RuH2(CO)⁻ + CO channel of dissociative attachment to RuH2(CO)2 in the gas phase; CCSD(T)//ωB97X-D3(BJ) (remark: not checked against measurements); thermochemical threshold at 0 K 0.57 eV
H⁻ production by DEA to gas-phase ZnHI with ZnI as the neutral fragment; CCSD(T)//ωB97X-D3(BJ) (remark: not checked against measurements); thermochemical threshold at 0 K 2.55 eV
gas-phase dissociative electron attachment e⁻ + Mo(NtBu)(NH2)2 → Mo(NtBu)(NH2) + NH2⁻; PBE0-D3(BJ)//ωB97X-D3(BJ) (remark: not checked against measurements; a ground state's spin is unsure); thermochemical threshold at 0 K 2.67 eV
fragmentation of a free OsH molecule into Os⁺ + H⁻ by inelastic electron scattering; r2SCAN-D4//ωB97X-D3(BJ) (remark: not checked against measurements); thermochemical threshold at 0 K 10.32 eV
the gas-phase dissociative ionization e⁻ + SH(OiPr) → SH⁺ + OiPr + 2 e⁻; CCSD(T)//ωB97X-D3(BJ) (remark: not checked against measurements); thermochemical threshold at 0 K 12.97 eV
gas-phase DI process e⁻ + SnH2(OH)2 → 2e⁻ + SnH2(OH)⁺ + OH; PBE0-D3(BJ)//ωB97X-D3(BJ) (remark: not checked against measurements); thermochemical threshold at 0 K 11.29 eV
gas-phase dissociative ionization e⁻ + TaF4(NHMe) → TaF3(NHMe) + F⁺ + 2 e⁻; ωB97M-V//ωB97X-D3(BJ) (remark: not checked against measurements); thermochemical threshold at 0 K 23.69 eV
electron-impact fragmentation of RuClBr2 gas into the cation RuClBr⁺ and the atomic anion Br⁻; B2GP-PLYP-D3(BJ)//ωB97X-D3(BJ) (remark: not checked against measurements); thermochemical threshold at 0 K 8.24 eV
the gas-phase dissociative ionization e⁻ + La(CF3)2 → La(CF3) + CF3⁺ + 2 e⁻; r2SCAN-D4//ωB97X-D3(BJ) (remark: not checked against measurements; the neutral has a lower form); thermochemical threshold at 0 K 12.34 eV
gas-phase dissociative ionization e⁻ + SiMe2(OEt)2 → SiMe(OEt)2⁺ + CH3 + 2 e⁻; PBE0-D3(BJ)//ωB97X-D3(BJ) (remark: not checked against measurements); thermochemical threshold at 0 K 9.72 eV
gas-phase dissociative electron attachment e⁻ + TeH(tBu) → TeH⁻ + tBu; PBE0-D3(BJ)//ωB97X-D3(BJ) (remark: not checked against measurements); thermochemical threshold at 0 K -0.09 eV
the gas-phase dissociative electron attachment e⁻ + HfH2Cl → HfH2 + Cl⁻; CCSD(T)//ωB97X-D3(BJ) (remark: not checked against measurements); thermochemical threshold at 0 K 1.86 eV